DFT results

Q: What does vdW-DF-cx give for CdHgZn2S4 in P-42m?
A: The lowest optical phonon at the zone centre (negative if imaginary) is 25.07 cm⁻¹.

Q: What does PBE0 give for the beryllium telluride BeTe in P42/mnm, tetragonal?
A: The theoretical band gap is 3.36 eV.
Experimentally, BeTe (zinc blende, F-43m) has a band gap of 2.8 eV (300 K, indirect, optical reflection).

Task: estimate the r²SCAN result for K2Au2SeS3 in Amm2, orthorhombic.
Answer: mean electronic relative permittivity 6.255 and long-wavelength refractive index (mean over directions) 2.501

Q: What does GGA-PBEsol give for Ga4PN2Sb in P-4m2, tetragonal (remark: without LO-TO splitting)?
A: The highest zone-center phonon is 508 cm⁻¹.

Q: What does PET-OMAD-S (machine-learned potential) give for In3Ga2B2Bi7 in R3m?
A: The elastic constant C44 is 14.55 GPa, the Poisson's ratio (Hill average) is 0.348, the longitudinal speed of sound in a polycrystal is 2.845 km/s, the transverse speed of sound in a polycrystal is 1.374 km/s and the elastic Debye temperature is 146.9 K.

Task: estimate the PET-MAD-S 1.6+D3(BJ) (machine-learned potential) result for CdGaAlSTe2Se in P1.
Answer: bulk modulus 37 GPa

Task: estimate the GGA-PBEsol result for ZrTaN2 in P-3m1.
Answer: volume 11.4 Å³ per atom

Task: estimate the PET-MAD-S 1.6+D3(BJ) (machine-learned potential) result for Ca3SeC3 in Cmmm, orthorhombic (+1.5% uniaxial strain along [010]).
Answer: lowest optical phonon at the zone centre (negative if imaginary) 52.17 cm⁻¹

Task: estimate the SCAN result for Bi2O2Se in I4/mmm, tetragonal (+2.4% shear strain between [100] and [001]).
Answer: energy relative to the unstrained cell 0.329 meV/atom and shear stress 0.262 GPa

Q: What does r²SCAN give for CaZr2SO8 in Cmmm, orthorhombic?
A: The lowest optical phonon at the zone centre (negative if imaginary) is 39.05 cm⁻¹.

Task: estimate the PET-OMAD-S (machine-learned potential) result for the Ag-Cu-Bi compound AgCuBi in I4mm, tetragonal (on the lattice of AgCuIn) (remark: without LO-TO splitting).
Answer: highest zone-center phonon 182 cm⁻¹

Q: What does HSE give for chalcopyrite ZnSiP2 in I-42d, tetragonal?
A: The theoretical smallest direct gap is 1.979 eV.
In the lab, it shows a smallest direct gap of 2.96 eV (298 K).

Q: What does r2SCAN-L give for LaTaPO in P4/nmm?
A: The density of states within about 0.2 eV of the Fermi level is 0.404 states/eV per atom.

Q: What does HSE give for Pt7Cu in Fm-3m (remark: doubtful: it includes the strain energy of another functional's geometry)?
A: The formation energy is -0.12 eV per atom.

Q: What does r2SCAN+rVV10 give for vulcanite CuTe in Pmmn (+4.5% biaxial strain in the (001) plane) (remark: doubtful)?
A: The energy relative to the unstrained cell is 20.36 meV/atom.

Task: estimate the GGA-PBEsol result for the Sr-Rh-Sn compound SrRh2Sn2 in I4/mmm, tetragonal.
Answer: elastic constant C33 126.3 GPa, elastic constant C44 38.98 GPa, Drude plasma energy (mean over directions) 3.832 eV, Drude plasma energy (in the basal plane) 3.335 eV, Drude plasma energy (along c) 4.670 eV and resistivity times mean free path, ρλ (mean over directions) 21.07 10⁻¹⁶ Ω m²